r2SCAN predicts that C2 Sc4 Sn1 Te1 (P-6m2) has a shear modulus of 64.5 GPa, a Young's modulus of 160 GPa, a Poisson ratio of 0.24, a density of 5.12 g/cm³, a hydrostatic bulk modulus of 102 GPa and a universal anisotropy index of 0.00.
r2SCAN predicts that As2 F16 Mg1 Xe2 (Pbam) has a r2SCAN gap without the coupling of 3.89 eV.
r2SCAN+U+rVV10 shifted to the HSE06 gap gives Cl6 Cs2 Hg1 W1 (R-3m) a refractive index at long wavelengths of 1.85, an electronic permittivity of 3.41, a refractive index at 589 nm of 1.83, a birefringence at long wavelengths of 0.015, a birefringence at 589 nm of 0.039 and an onset of direct absorption at 1 per μm of 1.74 eV.
r2SCAN predicts that La3 Pd2 Zn4 (C2/m) has a states at the Fermi level per eV per atom of its element (La 5d) of 1.11, a states at the Fermi level per eV per atom of its element (La 4f) of 0.14, a states at the Fermi level per eV per atom of its element (Pd 4d) of 0.14 and a states at the Fermi level per eV per atom of its element (Zn 3d) of 0.008.
r2SCAN gives SrBi2O3(TeO3) (R3) a hole mass (in the ab plane) of 1.4 m_e and a hole mass (along c) of 2.9 m_e.
HSE06 gives huntite-type PrGa3(BO3)4 (remark: 4f levels left out) a calculated band gap of 6.60 eV.
r2SCAN+U gives O9 Ti3 V2 (C2/c) an electron mass (along c) of 2.2 m_e and an electron mass (along b) of 4.5 m_e.
r2SCAN predicts that Au6 Sc1 Zr5 (Cm) has a states at the Fermi level of 0.58 per eV per atom.
r2SCAN predicts that B4 Ni1 Rh4 Y2 (Fmmm) has a plasma frequency of 3.24 eV, a rms Fermi velocity of 3.77 ×10⁵ m/s, a resistivity times mean free path of 18.9 ×10⁻¹⁶ Ω m², a lowest plasma frequency of 2.71 eV, a highest plasma frequency of 3.67 eV and a resistivity times mean free path along best axis of 15.6 ×10⁻¹⁶ Ω m².
r2SCAN predicts that Au1 C2 Cs1 (P4/mmm) has an energy above hull of 314 meV/atom, a cohesive energy of 4.72 eV/atom, a density of 4.94 g/cm³ and a formation energy with spin-orbit coupling of 0.116 eV/atom.
r2SCAN predicts that Cu2 Pt1 Y5 (I4/mcm) has a nearest neighbours (Cu–Cu) of 2.39 Å, a nearest neighbours (Y–Cu) of 2.81 Å and a nearest neighbours (Y–Pt) of 3.03 Å.
r2SCAN predicts that Cu1 Te2 V1 (P21/m) has an electrons per atom (filled shells, Te 5p) of 4.5 and a band centre from the Fermi level (filled shells, Te 5p) of -3.41 eV.